Computed values

According to PBE+D3(BJ), a sheet of α-tin(II) oxide (N = 5 layers) has a mean distance to the nearest neighbour of 2.244 Å, a height between the outermost atoms of 21.47 Å and a mean spacing of the layers of 4.780 Å.

According to HSE03, InGa2Al2Sb5 [No. 8] has a theoretical widest gap near the Fermi level of 0.430 eV and a theoretical gap between filled and empty levels of 0.430 eV.

At the HSE06 hybrid DFT level, a (10-10)-oriented WZ aluminium arsenide surface (thickness t = 3.5 Å) shows a theoretical smallest direct gap of 3.349 eV. In the lab, bulk AlAs (F-43m) shows a smallest direct gap of 2.9 eV (300 K).

According to GGA-PBEsol, In2AlGaS6 [No. 146] has a mean electron effective mass of 0.11 m_e.

According to GGA-PBEsol, a phosphorus-on-oxygen substitution (PO) (site 4 of 4) in CuGaW2O8 [No. 3] (substituted fraction x = 1/16) (remark: doubtful) has a net spin moment of the cell of 1 μB and a largest spin moment on one atom of 0.352 μB.

At the DFT-LDA level, a neutral aluminum-on-arsenic antisite defect (AlAs) in GaAlAsSb [No. 160] (calculated in a cell of 28 atoms) (remark: doubtful) shows a net spin moment of the cell of 0.193 μB and a largest spin moment on one atom of 0.035 μB.

At the GGA-PBE level, a (100)-oriented TaNbN surface [No. 129] (thickness t = 4.7 Å) (remark: doubtful: it includes the strain energy of another functional's geometry) shows a surface energy of 2.45 J/m2.

According to GGA-PBEsol, a gallium-on-zinc substitution (GaZn) (site 3 of 3) in MgZnO2 [No. 156] (substituted fraction x = 1/9) (remark: doubtful) has a substitution energy of -0.27 eV.

At the PBEsol+D3 level, a sheet of TlGaS2 [P3m1] (4 layers) (remark: doubtful) shows a work function of 6.45 eV.

At the PET-OMAD-S (machine-learned potential) level, MgCdZn8Se10 [No. 6] shows a volume of 23.3 Å³/atom.

According to SCAN, Ni substituting for Co (6-fold site) in Co3O4 [I41/amd] (1 in 12) (remark: doubtful: a reported test of magnetic order or of stability may not show what is said of it) has a net spin moment of the cell of 11 μB.

According to GGA-PBEsol, BaSrHf2Pt4Bi4 [R3m] has a volume of 26.1 Å³/atom.

According to SevenNet-l3i5+D3(BJ) (machine-learned potential), S substituting for Cl in Cs4ZnCl6 [Im-3m] (1 in 18) has a substitution energy of 2.72 eV.

At the r2SCAN meta-GGA level, fluorite-type lanthanum dihydride shows a density of states within about 0.2 eV of the Fermi level of 0.294 states/eV per atom and a mean Fermi velocity of 5.472 10⁵ m/s.

According to GGA-PBE, AgAuCu2In8 [P422] has a density of states within about 0.4 eV of the Fermi level of 0.358 states/eV per atom.

According to HSE06@PBE, a (100)-oriented LiBiSeTe surface [No. 31] (thickness t = 6.7 Å) has a theoretical band gap of 1.07 eV.

According to HSEsol, the (11-20) surface of wurtzite InN [P63mc] (7.1 Å film) has a theoretical smallest direct gap of 1.341 eV. In the lab, bulk InN (wurtzite, P63mc) shows a band gap of 0.7 eV (298 K, approximate).

According to GGA-PBEsol, a (11-20)-oriented AlInN2 surface [No. 160] (thickness t = 4.9 Å) has a surface energy of 1.71 J/m2.

According to GGA-PBE, the (100) surface of CoWP [Pnma] (8.7 Å film) has a mean distance to the nearest neighbour of 2.272 Å, a distance between the film's outermost nuclei of 8.437 Å and a shortest distance between two atoms of 2.159 Å.

At the PBE+D3(BJ) level, an aluminum-on-tin substitution (AlSn) in a sheet of ZnSnBr6 (substituted fraction x = 1/4) shows a work function of 6.98 eV.

At the r2SCAN+rVV10 level, Cs3KAg2SbBi [No. 6] (remark: doubtful: it includes the strain energy of another functional's geometry) shows an energy of mixing from K4Ag2SbBi and Cs4Ag2SbBi in the Amm2 structure of 8.558 meV/atom.

At the r2SCAN meta-GGA level, SnGe5N8 [No. 6] shows a lattice constant a of 8.122 Å, a lattice constant b of 3.139 Å and a lattice constant c of 8.208 Å.

According to PBE+D3(BJ), P substituting for S in NbWS2Se2 [P-6m2] (1 in 8) has a lattice constant a of 3.283 Å, a lattice constant c of 12.27 Å, a mean distance from the doped site to its 3 nearest neighbours of 2.447 Å and a change in volume per atom of -0.731 %.

At the GGA-PBE level, a scandium-on-magnesium substitution (ScMg) in MgInAlO4 [No. 160] (substituted fraction x = 1/4) shows a substitution energy of -0.52 eV.

According to GGA-PBE, a (11-20)-oriented Ga2AsSb surface [No. 156] (thickness t = 6.3 Å) has a mean distance to the nearest neighbour of 2.524 Å, a distance between the film's outermost nuclei of 4.905 Å and a shortest distance between two atoms of 2.450 Å.

According to r2SCAN+D4, a (100)-oriented SrCu2Sb2 surface [No. 129] (thickness t = 9.0 Å) (remark: doubtful: it includes the strain energy of another functional's geometry) has a surface energy of 0.76 J/m2.

According to GGA-PBEsol, BaSeS3 [P21/m] has a theoretical smallest direct gap of 0.800 eV.

According to DFT-LDA, Cd2Mg3Zn5Te10 [No. 6] (remark: doubtful: it includes the strain energy of another functional's geometry) has an energy of mixing from CdZn4Te5 and CdMg4Te5 in the Cm structure of 10.91 meV/atom.

According to GGA-PBE, Al substituting for Zn (site 2 of 2) in CdHg2Zn3Se6 [Cm] (11.1% Al) has a lattice constant a of 7.350 Å, a lattice constant b of 12.72 Å, a lattice constant c of 7.407 Å, a mean distance from the doped site to its 4 nearest neighbours of 2.479 Å and a change in volume per atom of 1.224 %.

At the GGA-PBE level, RbAlHf2S5O [No. 38] (remark: doubtful: the cell and its end members may not have kept one structure) shows an energy of mixing from RbAlHf2O6 and RbAlHf2S6 in the P4/mmm structure of -38.27 meV/atom.

According to GGA-PBE, the (010) surface of SnGe2C3 [Imm2] (10.0 Å film, hydrogen-capped) has a theoretical smallest direct gap of 1.957 eV.

At the r2SCAN meta-GGA level, a (111)-oriented fluorite-type nickel disilicide surface (thickness t = 12.4 Å) shows a surface energy of 1.12 J/m2.